InGaZnO4 in the amorphous phase, O atom (neighbours Zn at 1.93 Å (which has 4 O), In at 2.07 Å (5 O), In at 2.11 Å (4 O); 3.02 Å from the defect) at an O vacancy (charge +1; the missing O was bonded to 2 In and 2 Zn; nearest metals In at 2.1 Å, Zn at 2.4 Å, In at 2.4 Å, Zn at 2.8 Å and Zn at 3.8 Å) by LAK on r2SCAN geometries (remark: a learned potential made the glass; it may ionize in a larger cell; this form is never the stable one in HSE06) → integrated s spin density within the atom's PAW sphere 0.008 electrons, p-projected spin density integrated over the atomic PAW sphere 0.046 electrons